Computed values

When ScPdCu (#107) is calculated with PET-MAD-S 1.6 (machine-learned potential) (remark: without LO-TO splitting), the highest zone-center phonon frequency is 240 cm-1.
We ran DFT (PBEsol) on Co₂AuSi₂ (#127) and found that its bulk modulus is 218 GPa.
We ran DFT (PBEsol) on NbRu₂Al (#225) (uniaxial strain ∥ [001]: +1.6%, transverse dimensions constant) and found that its lowest optical phonon at the zone centre (negative if imaginary) is 192.3 cm⁻¹.
When Mg₃Zn₃S₄Se₂ (#99) is calculated with BEEF-vdW, the calculated band gap is 0.4 eV.
When Ni₂PdSn (#123) is calculated with SOGGA11 (remark: doubtful: the cell and its end members may not have kept one structure), the energy of mixing from Pd3Sn and Ni3Sn in the Pm-3m structure is 6.691 meV/atom.
We ran SevenNet-l3i5 (machine-learned potential) on AgZnAsSe₄ (#82) and found that its formation energy is -0.2 eV/atom.
We ran SOGGA on Mg3Ru (P63/mmc) and found that its formation energy is 0.1 eV/atom.
We ran HSEsol on FeGaGe (F-43m) (remark: doubtful: a missing or small moment may come from starting with too little spin, or none; without LO-TO splitting) and found that its highest zone-center phonon frequency is 233 cm-1.
We ran rVV10 on Zr₃S₄Te₂ (#156) (-3% equibiaxial strain in (0001), other strain components zero) and found that its lowest optical phonon at the zone centre (negative if imaginary) is 23.76 cm⁻¹.
When YRu2P2 (I4/mmm) (+2.25% shear strain between [100] and [001]) is calculated with DFT (PBEsol), the calculated band gap is 0.0 eV.
We ran DFT (PBEsol) on Cu2GaAlSe4 (I-4) and found that its lowest optical phonon at the zone centre (negative if imaginary) is 62.42 cm⁻¹.
When Cs₂GeCl₅I (#107) is calculated with BEEF-vdW, the elastic constant C13 is 7.61 GPa, the elastic constant C33 is 11.98 GPa, the elastic constant C44 is 6.30 GPa, the Poisson's ratio (Hill average) is 0.285, the longitudinal speed of sound in a polycrystal is 2.235 km/s and the transverse speed of sound in a polycrystal is 1.225 km/s.
When Nb2Pd (I4/mcm) (-2.4% biaxial strain in the (001) plane) is calculated with optPBE-vdW, the density of states within about 0.2 eV of the Fermi level is 1.169 states/eV per atom, the energy relative to the unstrained cell is 23.44 meV/atom and the mean in-plane stress, positive in tension is -8.697 GPa.
We ran DFT (PBEsol) on magnesium indium sulfide (#82) and found that its hole mass (harmonic mean over directions) is 0.504 m_e, its shear modulus (Hill average) is 15.53 GPa, its Young's modulus (Hill average) is 39.67 GPa, its elastic constant C11 is 38.35 GPa, its elastic constant C12 is 23.89 GPa and its elastic constant C13 is 24.68 GPa.
When IrRhIn₂ (#47) is calculated with SOGGA, the density of states within about 0.2 eV of the Fermi level is 0.311 states/eV per atom and the mean Fermi velocity is 6.572 10⁵ m/s.
When ScPd₂Ga (#123) is calculated with TM, the density of states within about 0.2 eV of the Fermi level is 0.501 states/eV per atom and the mean Fermi velocity is 5.286 10⁵ m/s.
When BiInSb₂Te₆ (#8) is calculated with r2SCAN+D3(BJ), the formation energy is -0.2 eV/atom.
We ran PBEsol0 on YScPt₂Sb₂ (#115) (remark: doubtful: it includes the strain energy of another functional's geometry) and found that its energy of mixing from YPtSb and ScPtSb in the F-43m structure is 12.18 meV/atom.
When Sn₄ZrS₉Te (#156) is calculated with r2SCAN+D3(BJ), the formation energy is -0.8 eV/atom.
We ran PBEsol+SOC on FeScF₆ (#148) and found that its net magnetic moment is 0.6 μB/atom.
We ran PBEsol+SOC on K₂CuIrH₆ (#164) and found that its hole mass (harmonic mean over directions) is 1.892 m_e, its shear modulus (Hill average) is 12.52 GPa, its Young's modulus (Hill average) is 32.54 GPa, its elastic constant C11 is 41.22 GPa and its elastic constant C12 is 12.87 GPa.
When NiPdAu₂In₈ (#139) is calculated with DFT (PBEsol), the formation energy is -0.3 eV/atom.
We ran HSE06 hybrid DFT on Cd₂HgMgS₄ (#25) and found that its lowest optical phonon at the zone centre (negative if imaginary) is 35.54 cm⁻¹.
We ran r2SCAN meta-GGA on MgCdHg3S5 (R3m) (-4.5% biaxial strain in the (10-10) plane) and found that its strain normal to the (10-10) plane is 5.175 %.